First-principles data

wurtzite GaN (P63mc), Cd on Ga's site next to Fe on Ga's site, charge -1, spin 5/2, about Cs symmetry, nucleus: Ga with 4 N at 1.94 to 1.95 Å, 3.17 Å from the atom with the most spin, mean of 2 alike, the higher in isotropic coupling's size of 2 such; HSE (remark: the isotropic part lacks core polarization); Fermi contact term for ⁶⁹Ga: 6.33 MHz; ⁶⁹Ga anisotropic hyperfine parameter b (A∥ = a + 2b): 0.87 MHz